* tetragonal CdZnSe2 (No. 115): AFQMC on cohesion (against r2SCAN+rVV10) ΔE_coh (AFQMC − DFT) -0.16 eV per atom
* alpha-lithium nitride: AFQMC on cohesion (against r2SCAN) ΔE_coh (AFQMC − DFT) 0.07 eV per atom
* orthorhombic RbKS (No. 62): AFQMC on cohesion (against r2SCAN+rVV10) ΔE_coh (AFQMC − DFT) -0.09 eV per atom
* Ruddlesden-Popper barium orthostannate (No. 139): AFQMC on cohesion (against r2SCAN) ΔE_coh (AFQMC − DFT) -0.05 eV per atom
* AgBO2 (Cc): AFQMC on cohesion (against r2SCAN) ΔE_coh (AFQMC − DFT) -0.10 eV per atom
* MgGa2Se2S2 (R-3m): AFQMC on cohesion (against r2SCAN+rVV10) ΔE_coh (AFQMC − DFT) -0.07 eV per atom
* monoclinic NaBaBO3 (No. 12): AFQMC on cohesion (against r2SCAN+rVV10) ΔE_coh (AFQMC − DFT) -0.18 eV per atom
* anti-Ruddlesden–Popper Ca4Bi2O: AFQMC on cohesion (against r2SCAN+rVV10) ΔE_coh (AFQMC − DFT) -0.34 eV per atom
* tetragonal NaBaTeF (No. 129): AFQMC on cohesion (against r2SCAN+rVV10) ΔE_coh (AFQMC − DFT) -0.18 eV per atom
* stannite-type copper zinc germanium sulfide: AFQMC on cohesion (against r2SCAN) ΔE_coh (AFQMC − DFT) 0.01 eV per atom
* tetragonal AgAl3As2Te2 (No. 115): AFQMC on cohesion (against r2SCAN+rVV10) ΔE_coh (AFQMC − DFT) -0.11 eV per atom
* tetragonal Li2BeI4 (No. 121): AFQMC on cohesion (against r2SCAN+rVV10) ΔE_coh (AFQMC − DFT) -0.01 eV per atom
* monoclinic disodium cyanamide (Na2CN2) (No. 12): AFQMC on cohesion (against r2SCAN) ΔE_coh (AFQMC − DFT) -0.02 eV per atom
* rhombohedral RaSrNI (No. 166): AFQMC on cohesion (against r2SCAN+rVV10) ΔE_coh (AFQMC − DFT) -0.15 eV per atom
* SrAs2O6 (P-31m): AFQMC on cohesion (against r2SCAN) ΔE_coh (AFQMC − DFT) 0.04 eV per atom
* rhombohedral ScAlCO (No. 166): AFQMC on cohesion (against r2SCAN) ΔE_coh (AFQMC − DFT) -0.07 eV per atom
* Ruddlesden–Popper Sr3Ti2O7 (I4/mmm): AFQMC on cohesion (against r2SCAN) ΔE_coh (AFQMC − DFT) -0.19 eV per atom
* cubic Rb2SiCl6 (No. 225): AFQMC on cohesion (against r2SCAN+rVV10) ΔE_coh (AFQMC − DFT) 0.00 eV per atom
* orthorhombic CsNa2F3 (No. 71): AFQMC on cohesion (against r2SCAN) ΔE_coh (AFQMC − DFT) 0.02 eV per atom
* trigonal AgCd2F5 (No. 156): AFQMC on cohesion (against r2SCAN) ΔE_coh (AFQMC − DFT) -0.10 eV per atom
* monoclinic SrSn3S4 (No. 6): AFQMC on cohesion (against r2SCAN) ΔE_coh (AFQMC − DFT) 0.11 eV per atom
* CaMg2Sb2 (P-3m1): AFQMC on cohesion (against r2SCAN) ΔE_coh (AFQMC − DFT) 0.02 eV per atom
* tetragonal CuCd2GaSe4 (No. 121): AFQMC on cohesion (against r2SCAN) ΔE_coh (AFQMC − DFT) 0.05 eV per atom
* tetragonal MgIn2GeN4 (No. 82): AFQMC on cohesion (against r2SCAN) ΔE_coh (AFQMC − DFT) 0.09 eV per atom
* RbNa2P (Fm-3m): AFQMC on cohesion (against r2SCAN+rVV10) ΔE_coh (AFQMC − DFT) -0.06 eV per atom